Calculated properties

DFT-r2SCAN run on monoclinic CsPrSiO4 (space group No. 11) finished: hole mass (along b) = 7.9 m_e, hole mass (at 7° from the normal to the bc plane) = 11 m_e, hole mass (at 7° from c) = 29 m_e
r2SCAN+rVV10 run on monoclinic Cs2Mg2SnTe4 (space group No. 12), tin-119 Mössbauer spectra finished: isomer shift against CaSnO3 or SnO2 (Sn) = 3.83 mm/s, quadrupole splitting (Sn) = -1.01 mm/s, field gradient Vzz (Sn) = 12.1 ×10²¹ V/m², field gradient's asymmetry (Sn) = 0.06